Calculated properties

## hexagonal Nb5N6 [No. 193]
rev-vdW-DF2 results
shortest Nb-Nb distance: 2.932 Å
shortest N-N distance: 2.653 Å
shortest N-Nb distance: 2.140 Å

## Nb [Im-3m], in shear on (123) along [-1-11], other stresses relaxed
DFT (r2SCAN) results
remark: the structure may change to another form before the highest stress
shortest Nb-Nb distance (among the unstrained crystal's neighbours, at the highest stress): 2.72 Å
longest Nb-Nb distance (among the unstrained crystal's neighbours, at the highest stress): 3.61 Å